Simulation summary

formula, case, method, remark, result
clean m-ZrO2(-111), "surface Zr atom (bonded to 6 O, and to O of the adsorbate; 0.8 Å below the adsorbate-free surface's top heavy atom; one of 2 alike) beside intact adsorbed acetic acid, at a coverage of 0.75/nm²", r2SCAN ΔSCF on r2SCAN+rVV10 geometries, "its lab check passed, but had no case like this; its calibration, in a metal, may not carry over; at best metastable, as a reacted form is lower; less sure for a transition metal in a compound", "Zr 3d5/2 BE (vs. E_vac of the adsorbate-free surface, one-point calibration to experiment) 186.64 eV"
a-Al2O3 functionalized with OH at 7.2 groups/nm², "Zr atom (bonded to 4 Cl, and to 3 O of the surface) of intact adsorbed ZrCl4, at a coverage of 0.90/nm²", HSE06 ΔSCF on r2SCAN+rVV10 geometries, "its lab check passed, but had no case like this; one small patch, and a learned potential made the glass; the surface is metastable, as it has a lower form; its calibration, in a metal, may not carry over; a bond of the surface opens; less sure for a transition metal in a compound", "Zr 3d5/2 BE (vs. E_vac of the adsorbate-free surface, one-point calibration to experiment) 187.49 eV"
a-SiO2 functionalized with OH at 4.1 groups/nm², "Zr atom (bonded to 4 Cl, and to 2 O of the surface) of intact adsorbed ZrCl4, at a coverage of 0.69/nm²", PBEsol ΔSCF on r2SCAN+rVV10 geometries, "its lab check passed, but had no case like this; one small patch, and a learned potential made the glass; the surface is metastable, as it has a lower form; its calibration, in a metal, may not carry over; less sure for a transition metal in a compound", "Zr 3d5/2 BE (vs. E_vac of the adsorbate-free surface, one-point calibration to experiment) 187.71 eV"
"bare, unpassivated (100) ZrN", surface Zr atom (bonded to 6 N; 2.3 Å below the surface's top heavy atom; one of 13 alike), PBEsol ΔSCF on r2SCAN+rVV10 geometries, "its lab check passed, but had no case like this; its calibration, in a metal, may not carry over", Fermi-referenced Zr 3d5/2 XPS binding energy calibrated to a single measured peak 179.48 eV
a-InGaZnO4 functionalized with OH at 6.9 groups/nm², "Zr atom (in Cl2HOZr; bonded to O and 2 Cl, and to 2 O of the surface) of the adsorbed product of the step O-ZrCl3* + H2O → O-ZrCl2(OH)* + HCl (earlier: ZrCl4 binds at O-H and loses Cl as HCl), at a coverage of 0.86/nm²", HSE06 ΔSCF on r2SCAN+rVV10 geometries, "its lab check passed, but had no case like this; one small patch, and a learned potential made the glass; the surface is metastable, as it has a lower form; its calibration, in a metal, may not carry over; the product may have lower forms; less sure for a transition metal in a compound", "Zr 3d5/2 BE (vs. E_vac of the adsorbate-free surface, one-point calibration to experiment) 186.37 eV"
bare Ru(0001) slab, "Zr atom (bonded to 3 N and 5 C) of intact adsorbed ZrCp(NMe2)3, at a coverage of 0.99/nm²", PBEsol ΔSCF on r2SCAN+rVV10 geometries, "its lab check passed, but had no case like this; its calibration, in a metal, may not carry over; less sure for a transition metal in a compound", Fermi-referenced Zr 3d5/2 XPS binding energy calibrated to a single measured peak 180.26 eV
β-Si3N4(0001) with 6.0 NH2 and 6.0 NH per nm², "Zr atom (bonded to 4 Cl, and to N of the surface) of intact adsorbed ZrCl4, coverage 0.67 per nm²", PBEsol ΔSCF on r2SCAN+rVV10 geometries, "its lab check passed, but had no case like this; its calibration, in a metal, may not carry over; less sure, as electrons probably drifted into a level that the hole pulls down; less sure for a transition metal in a compound", "Zr 3d5/2 BE (vs. E_vac of the adsorbate-free surface, one-point calibration to experiment) 186.19 eV"
"Si0.5Ge0.5(100)-(2×1), with one H on each dimer atom", "Zr atom (bonded to 4 Cl and H) of intact adsorbed ZrCl4, coverage 0.82 per nm²", r2SCAN ΔSCF on r2SCAN+rVV10 geometries, "its lab check passed, but had no case like this; one random arrangement of the alloy; its calibration, in a metal, may not carry over; less sure, as electrons probably drifted into a level that the hole pulls down; less sure for a transition metal in a compound", "Zr 3d5/2 BE (vs. E_vac of the adsorbate-free surface, one-point calibration to experiment) 187.34 eV"
pristine CoSi2(111) terminated by a complete Si–Co–Si triple layer, "Zr atom (in Cl3Zr; bonded to 3 Cl, and to 4 Si and 3 Co of the surface) of reacted ZrCl4 (split into Cl3Zr (on Co and Si) and Cl (on Co and Si)), at a coverage of 0.91/nm²", r2SCAN ΔSCF on r2SCAN+rVV10 geometries, "its lab check passed, but had no case like this; its calibration, in a metal, may not carry over; other products may be lower; less sure for a transition metal in a compound", Fermi-referenced Zr 3d5/2 XPS binding energy calibrated to a single measured peak 180.24 eV